Simulation summary

Compound & System & Theory & Minimum Re–F interatomic distance in charge state +1 [Å] & Re off-site displacement, q = +1 [Å] & Minimum Re–F interatomic distance in charge state 0 [Å] & Re off-site displacement, q = 0 [Å] & Minimum Re–F interatomic distance in charge state -1 [Å] & Re off-site displacement, q = -1 [Å] \\
\hline
fluorite calcium fluoride & Re substituting for Ca (ReCa) & DD-RSH-CAM & 2.14 & 0.00 & 1.97 & 1.06 & 2.07 & 1.16 \\